First-principles data

According to VASP (PBEsol with hybrid band edges), ZnTe with As impurities at 10^18.2 cm⁻³, grown at 720 °C under conditions corresponding to 0.2 on a scale from anion-poor (0) to anion-rich (1) (remark: in holes, at the solubility limit) has a log10 of the doping limit per cm³ of 18.94.

According to our DFT code (r²SCAN), GaAs with Zn impurities at 10^19.12 cm⁻³, grown at 1000 °C under conditions corresponding to 0.48 on a scale from anion-poor (0) to anion-rich (1) (remark: in holes, at the solubility limit) has a log10 of the doping limit per cm³ of 20.74.

At the DFT code (r²SCAN) level, WS₂ with Nb impurities at 10^20.3 cm⁻³, grown at 1100 °C under conditions corresponding to 1 on a scale from anion-poor (0) to anion-rich (1) (remark: in holes, at the solubility limit) shows a log10 of the doping limit per cm³ of 20.70.

According to our DFT code (r²SCAN), 4H-SiC, doped with 10^19.4 cm⁻³ Al, grown at 2200 °C with anion share 0.9 and 10^−1 bar of hydrogen (remark: hydrogen from H2 or its compound with the anion, whichever gives it the lower chemical potential; in holes, at the solubility limit) has a log10 of the doping limit per cm³ of 20.64.

At the VASP (PBEsol) level, Ga-doped Ge (10^20.08 cm⁻³) grown at 800 °C (remark: in holes, at the solubility limit) shows a log10 of the doping limit per cm³ of 20.90.

According to our DFT code (r²SCAN), GaAs with Be impurities at 10^18.5 cm⁻³, grown at 850 °C under conditions corresponding to 0.75 on a scale from anion-poor (0) to anion-rich (1) (remark: in holes, at the solubility limit) has a log10 of the doping limit per cm³ of 20.52.

According to VASP (PBEsol with hybrid band edges), GaSe, doped with 10^19 cm⁻³ Zn, grown at 900 °C with anion share 1 and 10^0 bar of hydrogen (remark: in holes, at the solubility limit) has a log10 of the doping limit per cm³ of 15.69.

According to our DFT code (r²SCAN), MoS2 with 15% WS2, doped with 10^19.7 cm⁻³ P, grown at 650 °C with anion share 0.7 (remark: in holes, at the solubility limit) has a log10 of the doping limit per cm³ of 17.08.